When Ag migration in bulk Rh is calculated with GGA-PBEsol (remark: the same calculation in r2SCAN missed its lab check), the Em(Ag_Rh–V_Rh) is 1.98 eV.